ωB97X-D3(BJ) predicts that the SiH₃CH₂ + H₂O abstraction channel of the gas-phase SiH₃CH₃ + OH reaction has a ΔSr(T = 298 K, P = 1 bar) of 19.9 J/(mol K) and a zero-point vibrational energy contribution to the heat of reaction of -3.4 kJ/mol.